Computed values

## c-elemental silicon, antimony at a substitutional site adjacent to interstitial nitrogen, overall spin moment 1 μB when the defect charge is +1, 0 μB when it is 0
HISS results
remark: such values missed their lab check
relaxation energy in charge state +1, from the equilibrium geometry of charge state 0: 0.47 eV
S (q = +1, from the q = 0 geometry): 33
ħω_eff, charge state q = +1, along the +1/0 configuration coordinate: 14 meV
relaxation energy in charge state 0, from the equilibrium geometry of charge state +1: 0.59 eV
S (q = 0, from the q = +1 geometry): 23
ħω_eff, charge state q = 0, along the +1/0 configuration coordinate: 26 meV

## monoclinic zirconium(IV) oxide, oxygen-site vacancy, O site with Zr coordination number 4 and average bond distance 2.21 Å, supercell moment 0 μB for charge 0, 1 μB for charge -1
HSE06 results
remark: such values missed their lab check
relaxation energy in charge state 0, from the equilibrium geometry of charge state -1: 0.70 eV
S (q = 0, from the q = -1 geometry): 15
ħω_eff, charge state q = 0, along the 0/-1 configuration coordinate: 38 meV
ħω_eff, charge state q = -1, along the 0/-1 configuration coordinate: 36 meV

## baddeleyite-type hafnium(IV) oxide, oxygen-site vacancy, O site with Hf coordination number 4 and average bond distance 2.20 Å, supercell moment 1 μB for charge -1, 2 μB for charge -2
r²SCAN results
remark: the spin is unsure; one charge would lose its carrier to a band; such values missed their lab check
relaxation energy in charge state -1, from the equilibrium geometry of charge state -2: 0.59 eV
S (q = -1, from the q = -2 geometry): 15
ħω_eff, charge state q = -1, along the -1/-2 configuration coordinate: 26 meV
ħω_eff, charge state q = -2, along the -1/-2 configuration coordinate: 23 meV

## beta-trisilicon tetranitride [P63/m], interstitial hydrogen, μ_tot(q = +1) = 0 μB, μ_tot(q = 0) = 1 μB, q = +1 in a metastable atomic configuration
HSE06 results
remark: a lower electronic state was found; one charge is never the lowest (negative U); such values missed their lab check
relaxation energy in charge state +1, from the equilibrium geometry of charge state 0: 4.31 eV

## 4H-carborundum, scandium dopant on a silicon site, Si(k) site, total magnetization 1 μ_B (q = 0) and 0 μ_B (q = -1)
HSE06 results
remark: such values missed their lab check
relaxation energy in charge state 0, from the equilibrium geometry of charge state -1: 0.34 eV
S (q = 0, from the q = -1 geometry): 6.2
ħω_eff, charge state q = 0, along the 0/-1 configuration coordinate: 47 meV
relaxation energy in charge state -1, from the equilibrium geometry of charge state 0: 0.44 eV
S (q = -1, from the q = 0 geometry): 7.7
ħω_eff, charge state q = -1, along the 0/-1 configuration coordinate: 51 meV

## indium gallium zinc oxide [P2/m], phosphorus dopant on an oxygen site, cation-ordered model, O sublattice site surrounded by 2 Ga + 2 Zn at 2.03 Å on average, spin moment 0 μB at charge +1 and 1 μB at charge 0, higher-energy local minimum at charge +1
HSE06 results
remark: one charge is never the lowest (negative U); such values missed their lab check
relaxation energy in charge state +1, from the equilibrium geometry of charge state 0: 1.44 eV

## hafnium zirconate [Pc], tungsten dopant on a hafnium site, overall spin moment 1 μB when the defect charge is +1, 2 μB when it is 0
r²SCAN results
remark: such values missed their lab check
relaxation energy in charge state +1, from the equilibrium geometry of charge state 0: 0.86 eV
S (q = +1, from the q = 0 geometry): 16
ħω_eff, charge state q = +1, along the +1/0 configuration coordinate: 47 meV
relaxation energy in charge state 0, from the equilibrium geometry of charge state +1: 0.84 eV
S (q = 0, from the q = +1 geometry): 16
ħω_eff, charge state q = 0, along the +1/0 configuration coordinate: 46 meV

## zincblende boron monoarsenide, boron-site vacancy, overall spin moment 1 μB when the defect charge is -2, 0 μB when it is -3
DD-r2SCAN results
remark: such values missed their lab check
relaxation energy in charge state -2, from the equilibrium geometry of charge state -3: 0.11 eV
S (q = -2, from the q = -3 geometry): 4.7
ħω_eff, charge state q = -2, along the -2/-3 configuration coordinate: 23 meV
relaxation energy in charge state -3, from the equilibrium geometry of charge state -2: 0.13 eV
S (q = -3, from the q = -2 geometry): 5.4
ħω_eff, charge state q = -3, along the -2/-3 configuration coordinate: 23 meV

## sinoite (disilicon dinitride oxide), silicon-site vacancy, μ_tot(q = -1) = 1 μB, μ_tot(q = -2) = 0 μB, q = -2 in a metastable atomic configuration
HSE06 results
remark: one charge is never the lowest (negative U); such values missed their lab check
relaxation energy in charge state -1, from the equilibrium geometry of charge state -2: 1.02 eV
S (q = -1, from the q = -2 geometry): 14
ħω_eff, charge state q = -1, along the -1/-2 configuration coordinate: 64 meV
relaxation energy in charge state -2, from the equilibrium geometry of charge state -1: 1.17 eV
S (q = -2, from the q = -1 geometry): 15
ħω_eff, charge state q = -2, along the -1/-2 configuration coordinate: 69 meV

## wurtzite gallium mononitride [P63mc], interstitial tungsten, overall spin moment 1 μB when the defect charge is +5, 0 μB when it is +4
r²SCAN results
remark: an unsure charge correction; one charge would lose its carrier to a band; such values missed their lab check
relaxation energy in charge state +5, from the equilibrium geometry of charge state +4: 0.63 eV
S (q = +5, from the q = +4 geometry): 15
ħω_eff, charge state q = +5, along the +5/+4 configuration coordinate: 36 meV
relaxation energy in charge state +4, from the equilibrium geometry of charge state +5: 0.64 eV
S (q = +4, from the q = +5 geometry): 15
ħω_eff, charge state q = +4, along the +5/+4 configuration coordinate: 37 meV

## MgO [Fm-3m], P on O's site, net spin 1 μB at charge 0 and 0 μB at charge -1
HISS results
remark: such values missed their lab check
relaxation energy in charge state 0, from the equilibrium geometry of charge state -1: 1.13 eV
S (q = 0, from the q = -1 geometry): 17
ħω_eff, charge state q = 0, along the 0/-1 configuration coordinate: 58 meV
relaxation energy in charge state -1, from the equilibrium geometry of charge state 0: 1.16 eV
S (q = -1, from the q = 0 geometry): 17
ħω_eff, charge state q = -1, along the 0/-1 configuration coordinate: 59 meV

## zincblende SiGe, yttrium dopant on a silicon site, chemically ordered alloy, total spin moment of 1 μ_B in the 0 charge state and 0 μ_B in the -1 charge state
HSE06 results
remark: such values missed their lab check
relaxation energy in charge state 0, from the equilibrium geometry of charge state -1: 0.17 eV
S (q = 0, from the q = -1 geometry): 21
ħω_eff, charge state q = 0, along the 0/-1 configuration coordinate: 8 meV
relaxation energy in charge state -1, from the equilibrium geometry of charge state 0: 0.17 eV
S (q = -1, from the q = 0 geometry): 15
ħω_eff, charge state q = -1, along the 0/-1 configuration coordinate: 11 meV

## monoclinic gallium sesquioxide, iron dopant on a gallium site, Ga site with O coordination number 6 and average bond distance 2.00 Å, supercell moment 5 μB for charge 0, 4 μB for charge -1
r²SCAN results
remark: one charge would lose its carrier to a band; this level is far from its measurements; from an extrapolated curve; such values missed their lab check
relaxation energy in charge state -1, from the equilibrium geometry of charge state 0: 0.62 eV
S (q = -1, from the q = 0 geometry): 12

## wurtzite aluminium nitride [P63mc], cadmium dopant on an aluminum site, overall spin moment 1 μB when the defect charge is 0, 0 μB when it is -1
r²SCAN results
remark: such values missed their lab check
relaxation energy in charge state 0, from the equilibrium geometry of charge state -1: 0.41 eV
S (q = 0, from the q = -1 geometry): 7.6
ħω_eff, charge state q = 0, along the 0/-1 configuration coordinate: 36 meV
relaxation energy in charge state -1, from the equilibrium geometry of charge state 0: 0.50 eV
S (q = -1, from the q = 0 geometry): 8.9
ħω_eff, charge state q = -1, along the 0/-1 configuration coordinate: 42 meV

## corundum (aluminum(III) oxide), aluminum-site vacancy, overall spin moment 1 μB when the defect charge is -2, 0 μB when it is -3
DD-r2SCAN results
remark: such values missed their lab check
relaxation energy in charge state -2, from the equilibrium geometry of charge state -3: 1.58 eV
S (q = -2, from the q = -3 geometry): 23
ħω_eff, charge state q = -2, along the -2/-3 configuration coordinate: 62 meV
relaxation energy in charge state -3, from the equilibrium geometry of charge state -2: 1.71 eV
S (q = -3, from the q = -2 geometry): 23
ħω_eff, charge state q = -3, along the -2/-3 configuration coordinate: 68 meV

## alpha-quartz SiO2 [P3221], vacancy of Si, net spin 1 μB at charge -1 and 0 μB at charge -2, in a metastable form at charge -2
HISS results
remark: one charge is never the lowest (negative U); such values missed their lab check
relaxation energy in charge state -1, from the equilibrium geometry of charge state -2: 1.47 eV
relaxation energy in charge state -2, from the equilibrium geometry of charge state -1: 1.54 eV